DFT results

Calculations on a neutral I-on-Br antisite in Sn2BrI3 in P3m1 (24-atom cell, from the pure elements) with DFT (LDA) yield a formation energy E_f of 0.3 eV.
With DFT-PBEsol, we obtain for a neutral Ga vacancy (site 2 of 2) in Ga2InN3 in P3m1 (24-atom cell, from the pure elements) a formation energy E_f of 6.9 eV.
With MACE-MPA-0 (machine-learned potential), we obtain for neutral magnesium on the silver site in Ag3 Au1 Mg4 in Im-3m, #229 (64-atom supercell, referenced to the pure elements) a formation energy E_f of 0.5 eV.
Calculations on a neutral vacant oxygen site in alpha-PbO2-type titania (O-rich limit, 24-atom supercell) with r2SCAN+rVV10 (remark: doubtful: it includes the strain energy of another functional's geometry) yield a formation energy E_f of 6.1 eV.
Calculations on a neutral vacant arsenic site in wurtzite gallium(III) arsenide in P63mc, #186 (As-rich limit, 36-atom supercell) with DFT-PBEsol yield a formation energy E_f of 3.1 eV.
With r2SCAN+SOC, we obtain for a neutral W-on-Ge antisite (next to 2 Ge, 3 Si and 5 W) in WGeSi in Amm2 (24-atom cell, from the pure elements) (remark: doubtful: it includes the strain energy of another functional's geometry) a formation energy E_f of 2.5 eV.
Calculations on a neutral Sb vacancy (5-fold site) in AgTa2Sb3 in P-4m2 (24-atom cell, from the pure elements) with DFT-PBEsol yield a formation energy E_f of 3.8 eV.
With SevenNet-l3i5 (machine-learned potential), we obtain for a neutral interstitial copper atom in zinc-blende boron antimonide (B-rich limit, 32-atom supercell) a formation energy E_f of 1.0 eV.
Calculations on a neutral C vacancy (next to 1 Mo, 3 Ta and 2 W) in Ta2WMoC4 in Amm2 (24-atom cell, from the pure elements) with DFT-PBEsol yield a formation energy E_f of 1.4 eV.
Calculations on a neutral H interstitial in rock-salt LiCl in Fm-3m (32-atom cell, Li-rich) with DFT-PBEsol yield a formation energy E_f of 2.7 eV.
With DFT-PBEsol, we obtain for neutral germanium on the tellurium site (next to 3 Sc) in Ge2 Sb1 Sc1 Te5 in P3m1, #156 (36-atom supercell, referenced to the pure elements) (remark: doubtful: it includes the strain energy of another functional's geometry) a formation energy E_f of 3.1 eV.
With r2SCAN+SOC, we obtain for a neutral Ru-on-Li antisite in LiRuZn2 in Fm-3m (32-atom cell, from the pure elements) a formation energy E_f of 0.7 eV.
Calculations on a neutral vacant sulfur site (site 3 of 6) in Mo1 S6 Ta1 W1 in Cm, #8 (27-atom supercell, referenced to the pure elements) with optB88-vdW (remark: doubtful: it includes the strain energy of another functional's geometry) yield a formation energy E_f of 3.3 eV.
With DFT (LDA), we obtain for neutral silicon on the germanium site in ordered Ge1.5Si1.5N4 in P-6, #174 (28-atom supercell, referenced to the pure elements) (remark: doubtful: it includes the strain energy of another functional's geometry) a formation energy E_f of -2.4 eV.
Calculations on neutral silicon on the germanium site in C3 Ge1 Si4 in P-4m2, #115 (32-atom supercell, referenced to the pure elements) with DFT (r2SCAN) yield a formation energy E_f of -0.3 eV.
Calculations on a neutral Al vacancy (site 4 of 5) in GaAl7N8 in Pmm2 (32-atom cell, from the pure elements) with DFT-PBEsol yield a formation energy E_f of 9.4 eV.